At the r2SCAN+rVV10 level, hexagonal BeBrF (P-62m, no. 189) shows a ρ_calc of 3.15 g/cm³, an energy relative to the most stable decomposition products of 29 meV atom⁻¹ and an atomisation energy per atom of 4.39 eV per atom. At the r2SCANh level, geikielite (magnesium titanium trioxide) (R-3, no. 148) shows a total magnetic moment per atom of 0.00 μB/atom. According to PBE, tetragonal Co2CaSb2 (P4/nmm, no. 129) has an enthalpy of formation of -0.33 eV per atom. At the r2SCAN level, tetragonal Mg3CuO4 (I4/mcm, no. 140) shows a total magnetic moment per atom of 0.00 μB/atom. At the r2SCAN+U level, orthorhombic Cs2FeO5As (Ama2, no. 40) shows a maximum local moment m_max of 3.68 μ_B, a saturation magnetization of 0.00 T and a FM stabilisation energy against the most favourable competing order of -213 meV per magnetic atom. At the r2SCAN+U level, monoclinic TiCrCl2F4 (C2/c, no. 15) shows a current spin polarization along the optimal direction of 0.0 %, a maximum altermagnetic splitting ΔE_max of 0.00 eV and an average AM spin splitting of 0.000 eV. At the PBE level, tetragonal Co4Cr2GeSi (P4/mmm, no. 123) shows a ρ_calc of 7.96 g/cm³, an energy relative to the most stable decomposition products of 14 meV atom⁻¹, an atomisation energy per atom of 4.78 eV per atom and a DOS at EF of 0.62 per eV per atom. At the r2SCAN+U level, Cs2TaVBr6 (P-3m1) shows an enthalpy of formation of -1.35 eV per atom. According to r2SCAN+U, orthorhombic V3Mn2O5 (Immm, no. 71) has an enthalpy of formation of -2.06 eV per atom. At the r2SCAN+rVV10 level, tetragonal Bi4BaO6Br2 (I4/mmm, no. 139) shows a total magnetic moment per atom of 0.00 μB/atom. At the r2SCAN level, tetragonal lutetium oxide fluoride (LuOF) (P4/nmm, no. 129) shows an enthalpy of formation of -4.02 eV per atom. According to HSEsol, monoclinic TaFrCl6 (C2/c, no. 15) has a calculated band gap of 4.05 eV.